First-principles data

According to r²SCAN, Te substituting for In (site 1 of 2) in monoclinic InVO4 [C2/m] (25% Te) has a computed HOMO-LUMO gap of 0.989 eV. According to HSE03, Ga5Al3N7P [P3m1] has a computed HOMO-LUMO gap of 0.000 eV. According to GW (G₀W₀@r2SCAN), the Mn(i)[0] defect in B2 Mn1 O6 Sr1 [No. 148] (40 atoms per supercell) has a computed HOMO-LUMO gap of 2.002 eV. According to LDA, the Mo(Sb) defect (3-fold site) in As1 S2 Sb2 [No. 12] (substituted fraction x = 1/12) has a computed HOMO-LUMO gap of 0.000 eV. According to GGA-PBEsol, the V(Ga)[0] defect (site 5 of 5) in As5 Ga5 In1 Sb1 [No. 6] (24 atoms per supercell) has a computed HOMO-LUMO gap of 0.000 eV. According to vdW-DF-cx, the V(Ga)[0] defect (site 7 of 7) in Al1 As2 Ga7 Sb6 [No. 6] (32 atoms per supercell) has a computed HOMO-LUMO gap of 0.000 eV. According to r²SCAN, a neutral As-on-Ga antisite (site 4 of 6) in In2Ga6P3As5 [P1] (32-atom cell) has a computed HOMO-LUMO gap of 0.088 eV. At the HSE level, the C(i)[0] defect in ordered Hf0.5Zr0.5Zn [No. 123] (32 atoms per supercell) shows a computed HOMO-LUMO gap of 0.000 eV. At the HSE06+SOC level, the Cd(V) defect in cubic HfV2O7 [No. 205] (substituted fraction x = 1/8) shows a computed HOMO-LUMO gap of 2.776 eV, a total spin moment per cell of 3 μB, a largest on-site spin moment of 0.653 μB and a largest orbital moment magnitude on any atom of 0.007 μB. According to PBEsol+D3(BJ), Al4 Ga2 N3 P3 [No. 8] has a computed HOMO-LUMO gap of 0.186 eV. According to MS-PBEl, Nb substituting for Fe (site 2 of 2) in FeSi2 [Cmce] (1 in 16) has a computed HOMO-LUMO gap of 0.239 eV. According to HSE, the V(As)[0] defect (site 4 of 4) in ordered AlP0.5As0.5 [No. 156] (64 atoms per supercell) has a computed HOMO-LUMO gap of 0.000 eV. At the HISS+SOC level, Ge2 S9 Se1 Sn8 [No. 1] (remark: doubtful: the k-points may have missed a band edge, or a crossing of bands) shows a computed HOMO-LUMO gap of 0.173 eV. At the HSE06+D3(BJ) level, the Sb(S) defect (site 2 of 3) in ordered ZrS1.5Te0.5 [No. 12] (substituted fraction x = 1/18) shows a computed HOMO-LUMO gap of 0.000 eV. According to r²SCAN, the P(i)[0] defect in In3 N2 P1 [No. 9] (36 atoms per supercell) has a computed HOMO-LUMO gap of 0.000 eV. According to SG4, Ba1 Sb1 [No. 189] has a computed HOMO-LUMO gap of 0.095 eV. At the GGA-PBEsol level, the V(Sb)[0] defect (next to 1 Al, 2 Ga and 1 In) in Al1 Ga4 In1 Sb6 [No. 3] (24 atoms per supercell) shows a computed HOMO-LUMO gap of 0.000 eV. At the HISS level, C1 Sn2 Y4 [No. 139] shows a computed HOMO-LUMO gap of 0.000 eV. At the HSE level, the Mg(In) defect (site 4 of 5) in Ga1 In5 P2 Sb4 [No. 25] (substituted fraction x = 1/10) (remark: doubtful: the cell isn't fully relaxed) shows a computed HOMO-LUMO gap of 0.000 eV, a total spin moment per cell of 0.250 μB and a largest on-site spin moment of 0.096 μB. At the DD-RSH-CAM level, the Re(Sr) defect (8-fold site) in Hf1 O3 Sr1 [No. 63] (substituted fraction x = 1/8) shows a computed HOMO-LUMO gap of 2.972 eV, a total spin moment per cell of 3 μB and a largest on-site spin moment of 1.700 μB. According to GGA-PBEsol, a neutral Fe vacancy in BaLa2FeS5 [I4/mcm] (36-atom cell) (remark: doubtful: it relaxed to a cell whose proportions differ from the given one's by over 8%) has a computed HOMO-LUMO gap of 0.000 eV. According to PBEsol+U, AgInTe2 [I-42d] has a computed HOMO-LUMO gap of 0.063 eV. At the MS1 level, the Cr(Zn) defect in 2H-ZnS (x_Cr = 25%) shows a computed HOMO-LUMO gap of 0.000 eV. According to CAM-B3LYP, Nb substituting for Mg in MgAl2O4 [Cmcm] (1 in 10) has a computed HOMO-LUMO gap of 4.976 eV, a total spin moment per cell of 1 μB and a largest on-site spin moment of 0.611 μB. According to PBEsol+D3(BJ), the N(S) defect (site 3 of 5) in In2 Rb4 S5 [No. 2] (x_N = 5%) has a computed HOMO-LUMO gap of 0.600 eV. At the r²SCAN level, the Ir(Si) defect in beta-cristobalite SiO2 [No. 122] (x_Ir = 25%) shows a computed HOMO-LUMO gap of 0.896 eV. At the HSE level, the Li(Si) defect (site 4 of 8) in 24R-SiC (x_Li = 12.5%) (remark: doubtful: the moment doesn't fit the electron count, so bands are partly filled on this k-mesh) shows a computed HOMO-LUMO gap of 0.000 eV, a total spin moment per cell of 0.722 μB and a largest on-site spin moment of 0.350 μB. At the HISS level, the Ni(Ag) defect (5-fold site) in Ag2 H1 O4 P1 [No. 151] (substituted fraction x = 1/6) shows a computed HOMO-LUMO gap of 0.499 eV and a largest on-site spin moment of 1.762 μB. At the rVV10 level, the Ti(i)[0] defect in S6 Se2 Sn3 Ti1 [No. 164] (36 atoms per supercell) shows a computed HOMO-LUMO gap of 0.000 eV. According to RS-DDH, the Si(i)[0] defect in X2-Sc2SiO5 (32 atoms per supercell) has a computed HOMO-LUMO gap of 3.033 eV. At the HSE level, a neutral O interstitial in BaSr2O [Fd-3m] (32-atom cell) (remark: doubtful: a hybrid seldom loses a moment, so this one has probably kept a false state from its start) shows a computed HOMO-LUMO gap of 0.133 eV, a total spin moment per cell of 0.000 μB and a largest on-site spin moment of 0.440 μB. According to r²SCAN, the Si(As) defect (site 3 of 6) in Al5 As6 In2 Sb1 [No. 160] (x_Si = 4.17%) has a computed HOMO-LUMO gap of 0.000 eV.